Computed values

crystal, space group, system, functional, remark, result
tetragonal strontium titanium oxide, -, "substitutional zinc impurity at the titanium site, charge -1, spin 1/2, about C1 symmetry", DD-PBE0 on HSE06 geometries, this charge is never the stable one; some of the distortion may be the host's own, net spin magnetization summed over all O sites 1.03 electrons; net spin magnetization summed over all Sr sites -0.01 electrons; net spin magnetization summed over all Ti sites -0.04 electrons; net spin magnetization summed over all Zn sites 0.02 electrons
bixbyite yttrium(III) oxide, -, "substitutional zinc impurity at the yttrium site, charge +2, spin 3/2, on the Y site with 6 O at a mean 2.28 Å, about C3 symmetry", HSE06 hybrid DFT, "a lower, rearranged state exists; the ground state is unsure", net spin magnetization summed over all O sites 3.07 electrons; net spin magnetization summed over all Y sites -0.06 electrons; net spin magnetization summed over all Zn sites -0.01 electrons
wurtzite ZnO, P63mc, "S on O's site next to a vacancy of Zn, charge -1, spin 1/2, about Cs symmetry", DD-PBE0 on HSE06 geometries, this charge is never the stable one, net spin magnetization summed over all O sites 0.38 electrons; net spin magnetization summed over all S sites 0.55 electrons; net spin magnetization summed over all Zn sites 0.07 electrons
rutile TiO2, P42/mnm, "Zn on Ti's site, charge -1, spin 1/2, about Cs symmetry", r²SCAN on HSE06 geometries, this charge is never the stable one, net spin magnetization summed over all O sites 1.07 electrons; net spin magnetization summed over all Ti sites -0.07 electrons; net spin magnetization summed over all Zn sites 0.00 electrons